Calculated properties

formula; symmetry; system; theory; remark; m_e* [m₀]; lab value
C8H6N2O2Se4; P-1; -0.8% (100) biaxial strain; DFT (LDA); doubtful; 0.59; -
niobia (Nb2O5); Pbam; -; GLLB-SC; doubtful; 0.91; Nb2O5 (phase not stated): electron mass = 3 m_e (density-of-states)